DFT results

Task: estimate the DFT (r2SCAN) result for ordered Cd0.5Zn0.5Te (R3m).
Answer: energy relative to the P-4m2 phase 8.17 meV/atom

Q: What does SevenNet-0 (machine-learned potential) give for HfTiO4 (P21/c)?
A: The energy relative to the P-4m2 phase is -91.85 meV/atom.

Task: estimate the DFT (LDA) result for ordered Hf0.5Zr0.5Se2 (Cmmm) (remark: doubtful: it includes the strain energy of another functional's geometry).
Answer: energy relative to the P-4m2 phase -88.49 meV/atom

Q: What does RPBE give for ScTaO4 (C2/c) (remark: doubtful: it includes the strain energy of another functional's geometry)?
A: The energy relative to the P-4m2 phase is -106.8 meV/atom.

Task: estimate the DFT (r2SCAN) result for ordered Hf0.5Zr0.5O2 (P2_1/c) (remark: doubtful: it includes the strain energy of another functional's geometry).
Answer: energy relative to the P-4m2 phase 8.23 meV/atom

Q: What does vdW-DF-cx give for the lutetium tantalum oxide LuTaO4 (P2/c) (remark: doubtful: it includes the strain energy of another functional's geometry)?
A: The energy relative to the P-4m2 phase is -140.7 meV/atom.

Q: What does DFT-PBE give for the aluminum tantalum oxide AlTaO4 (I4_1/a)?
A: The energy relative to the P-4m2 phase is -152.6 meV/atom.

Q: What does MACE-MPA-0 (machine-learned potential) give for M'-O4TaY?
A: The energy relative to the P-4m2 phase is -232.2 meV/atom.

Q: What does MACE-MPA-0+D3(BJ) (machine-learned potential) give for bismutocolumbite (BiNbO4)?
A: The energy relative to the P-4m2 phase is -191.8 meV/atom.

Task: estimate the DFT-PBEsol result for ordered Hf0.5Zr0.5S2 (Cmmm).
Answer: energy relative to the P-4m2 phase -88.85 meV/atom

Task: estimate the DFT (LDA) result for ordered Cd0.5Zn0.5Se (R3m).
Answer: energy relative to the P-4m2 phase 10.78 meV/atom

Task: estimate the PET-OMat-S+D3(BJ) (machine-learned potential) result for ordered ZnSe0.5Te0.5 (R3m).
Answer: energy relative to the P-4m2 phase 5.69 meV/atom

Task: estimate the MACE-MPA-0 (machine-learned potential) result for the hafnium tin oxide HfSnO4 (P2_1/c).
Answer: energy relative to the P-4m2 phase -78.64 meV/atom

Task: estimate the DFT-PBEsol result for ordered Mg0.5Zn0.5O (R-3m) (remark: doubtful: it includes the strain energy of another functional's geometry).
Answer: energy relative to the P-4m2 phase -13.86 meV/atom

Q: What does DFT-PBE give for HfNbO4 (I41/a) (remark: doubtful: it includes the strain energy of another functional's geometry)?
A: The energy relative to the P-4m2 phase is 8.38 meV/atom.

Q: What does PET-OMat-S+D3(BJ) (machine-learned potential) give for Hg2SeTe (R3m)?
A: The energy relative to the P-4m2 phase is 4.75 meV/atom.

Q: What does DFT-PBE give for ordered CdSe0.5Te0.5 (P3m1)?
A: The energy relative to the P-4m2 phase is 6.21 meV/atom.